ZrNbC (P-62m), same cell size and shape as ZrWC; HSE12+SOC; density of states within about 0.2 eV of the Fermi level 0.386 states/eV per atom
Ba4Cu (Pm-3m); WC; density of states within about 0.2 eV of the Fermi level 1.188 states/eV per atom
CaYPd4Zn2 (P-6m2); HSE06; density of states within about 0.2 eV of the Fermi level 0.356 states/eV per atom
Cr2Ni (Fmmm), on the lattice of Nb2Ni; LDA; density of states within about 0.2 eV of the Fermi level 1.780 states/eV per atom; mean Fermi velocity 1.858 10⁵ m/s
SrAu2Sn (R-3m); HSE06; density of states within about 0.2 eV of the Fermi level 0.265 states/eV per atom; mean Fermi velocity 10.88 10⁵ m/s
AuAg2Zn (I-4m2); HSEsol; density of states within about 0.2 eV of the Fermi level 0.231 states/eV per atom; mean Fermi velocity 15.21 10⁵ m/s
NiAs-type SnCu, +2% (0001) biaxial strain, out-of-plane dimension fixed; MS-B86bl; density of states within about 0.2 eV of the Fermi level 0.332 states/eV per atom; mean Fermi velocity 11.76 10⁵ m/s; energy relative to the unstrained cell 6.499 meV/atom; mean in-plane stress, positive in tension 3.896 GPa
AgLaYAl (F-43m), same cell size and shape as MgLaYAl; PBEsol; density of states within about 0.2 eV of the Fermi level 1.073 states/eV per atom; mean Fermi velocity 2.017 10⁵ m/s; Drude plasma energy (mean over directions) 1.769 eV; resistivity times mean free path, ρλ (mean over directions) 35.59 10⁻¹⁶ Ω m²
TaV2N (C2/m); HSE06; density of states within about 0.2 eV of the Fermi level 0.349 states/eV per atom; mean Fermi velocity 4.183 10⁵ m/s; shear modulus (Hill average) 120.6 GPa; Young's modulus (Hill average) 314.2 GPa; Poisson's ratio (Hill average) 0.303; longitudinal speed of sound in a polycrystal 6.488 km/s
Pt2Se3Te (P3m1), uniaxial ε_[1-100] = +2%, ε⊥ = 0; r2SCAN+D3(BJ); density of states within about 0.2 eV of the Fermi level 0.260 states/eV per atom; energy relative to the unstrained cell 4.633 meV/atom; uniaxial stress, positive in tension 3.391 GPa
Mo2ZrN (Cmmm); HISS; density of states within about 0.2 eV of the Fermi level 0.484 states/eV per atom; mean Fermi velocity 4.511 10⁵ m/s
SrLaAu2P2 (P-3m1), same cell size and shape as SrLaPt2P2; PBEsol; density of states within about 0.2 eV of the Fermi level 0.376 states/eV per atom